Within PBE+D3(BJ), Sb substituting for Se (site 1 of 3) in Nb2Se3Te (P3m1) (under +1% of biaxial strain in the (0001) plane, 16.7% Sb) is found to have a cell parameter a of 3.507 angstrom, a cell parameter along the c axis of 12.49 angstrom, an average bond length at the dopant site (3 nearest neighbors) of 2.907 angstrom and a relative change in mean atomic volume of 0.699 %.

Within SCAN, a sheet of GeTiO3 is found to have a calculated maximum bandgap in the neighbourhood of the Fermi energy of 1.980 eV and a calculated E_gap (HOMO-LUMO) of 1.980 eV.